First-principles data

Compound, Symmetry, System, Theory, Remark, Result
MnNiP, "P-62m, no. 189", -, r²SCAN+rVV10, -, density of states within about 0.4 eV of the Fermi level 0.558 states/eV per atom; spin polarisation near the Fermi level -22.97 %; largest spin moment on one atom 2.794 μB
HfZrAs3Se, "Cmm2, no. 35", "Si_As (5-fold site), under +3% of biaxial strain in the (110) plane (on the ordered crystal's own axes), 1 in 12", DFT-r2SCAN, -, density of states within about 0.4 eV of the Fermi level 0.217 states/eV per atom
ordered Zr0.5Ti0.5Si2, "Amm2, no. 38", "neutral V_Ti, 30-atom cell", DFT (LDA), -, density of states within about 0.4 eV of the Fermi level 0.266 states/eV per atom
ordered Si1.5Ge0.5C, "Pm, no. 6", -, DFT-PBE, -, density of states within about 0.4 eV of the Fermi level 0.107 states/eV per atom; energy of mixing from SiGe and SiC in the Pm structure 17.31 meV/atom
Ta2Mo3C5, P-6m2, -, DFT-PBEsol, -, density of states within about 0.4 eV of the Fermi level 0.417 states/eV per atom
ZrTi3Si4, Pm, "Ag substituting for Ti (site 2 of 3), 1 in 12", optB88-vdW, -, density of states within about 0.4 eV of the Fermi level 0.475 states/eV per atom
TaMoS4, "P-6m2, no. 187", "Re_Mo, 1 in 4", optB88-vdW, -, density of states within about 0.4 eV of the Fermi level 0.428 states/eV per atom
Mg2AgZn, "Fm-3m, no. 225", -, PBE+D3(BJ), -, density of states within about 0.4 eV of the Fermi level 0.281 states/eV per atom
B2 ScCu, -, -, PW91, -, density of states within about 0.4 eV of the Fermi level 0.846 states/eV per atom
CuO, "P4_2/mmc, no. 131", "neutral V_O, 32-atom cell", DFT-PBEsol, -, density of states within about 0.4 eV of the Fermi level 0.571 states/eV per atom
NbWS2Se2, "P3m1, no. 156", "neutral Se_W, 24-atom cell", r²SCAN+SOC, -, density of states within about 0.4 eV of the Fermi level 0.478 states/eV per atom
SnSi4CGe4, "Cm, no. 8", -, GFN1-xTB (tight binding), -, density of states within about 0.4 eV of the Fermi level 0.102 states/eV per atom
Be4ReGa, "F-43m, no. 216", "Cd_Ga, 1 in 4", DFT-r2SCAN, -, density of states within about 0.4 eV of the Fermi level 0.439 states/eV per atom
Ti3WCN, "Imm2, no. 44", "Mo_W, 12.5% Mo", DFT-PBE, -, density of states within about 0.4 eV of the Fermi level 0.516 states/eV per atom
GeSi3, C2, "Sb substituting for Ge, 25% Sb", DFT-PBEsol, -, density of states within about 0.4 eV of the Fermi level 0.257 states/eV per atom
SnGe2, P3m1, "Al substituting for Ge (next to 4 Sn), 1 in 16", DFT-r2SCAN, -, density of states within about 0.4 eV of the Fermi level 0.126 states/eV per atom
MnP-type PdGe, "Pnma, no. 62", -, AM05, -, density of states within about 0.4 eV of the Fermi level 0.277 states/eV per atom
PdAu, "R-3m, no. 166", "neutral H_i, 32-atom cell", optB88-vdW, -, density of states within about 0.4 eV of the Fermi level 0.550 states/eV per atom
zinc blende Sn0.5Ge0.5, -, -, rev-vdW-DF2, -, density of states within about 0.4 eV of the Fermi level 0.075 states/eV per atom
ordered Zr0.25Ti0.75Si2, "Amm2, no. 38", "neutral Ti_Si (next to 4 Si, 2 Ti and 2 Zr), 36-atom cell", AM05, -, density of states within about 0.4 eV of the Fermi level 0.393 states/eV per atom
InGa6As2Sb5, R3m, "neutral As interstitial, 42-atom cell", r²SCAN+D3(BJ)-ATM, -, density of states within about 0.4 eV of the Fermi level 0.101 states/eV per atom
hP12-WB2, "P6_3/mmc, no. 194", -, PW91, "doubtful: the average over energy may be far from the value at the Fermi level itself, and can even change the other way", density of states within about 0.4 eV of the Fermi level 0.278 states/eV per atom
α-WB(110) slab, -, 5.5 Å film, DFT-r2SCAN, -, density of states within about 0.4 eV of the Fermi level 0.417 states/eV per atom
Mo2CrN3, "R32, no. 155", -, DFT-PBEsol, -, density of states within about 0.4 eV of the Fermi level 0.627 states/eV per atom
SrHg, "Pm-3m, no. 221", "Ag_Hg, 1 in 16", WC, -, density of states within about 0.4 eV of the Fermi level 0.628 states/eV per atom
LiCu3, "Fmmm, no. 69", under -0.5% of biaxial strain in the (110) plane, RPBE, -, density of states within about 0.4 eV of the Fermi level 0.326 states/eV per atom
MoCrC2, "P6_3/mmc, no. 194", "neutral Mo_Cr, 32-atom cell", DFT (LDA), -, density of states within about 0.4 eV of the Fermi level 0.367 states/eV per atom
Sn, P63/mmc, "P substituting for Sn (site 1 of 2), 12.5% P", revPBE, doubtful, density of states within about 0.4 eV of the Fermi level 0.239 states/eV per atom
Li2Ga2SiGe, "P-4m2, no. 115", -, DFT-PBEsol, -, density of states within about 0.4 eV of the Fermi level 0.055 states/eV per atom; shear modulus (Hill average) 41.92 GPa; Young's modulus (Hill average) 101.9 GPa; energy of mixing from LiGaSi and LiGaGe in the F-43m structure 1.593 meV/atom; longitudinal speed of sound in a polycrystal 5.321 km/s; transverse speed of sound in a polycrystal 3.205 km/s
Si5Ge2C, P-42m, -, GFN1-xTB (tight binding), -, density of states within about 0.4 eV of the Fermi level 0.174 states/eV per atom
IrPtO4, "P-3m1, no. 164", under -1.6% of biaxial strain in the (0001) plane, PBE+D3(BJ), -, density of states within about 0.4 eV of the Fermi level 0.382 states/eV per atom
NbTi3C4, "R-3m, no. 166", -, DFT (LDA), -, density of states within about 0.4 eV of the Fermi level 0.256 states/eV per atom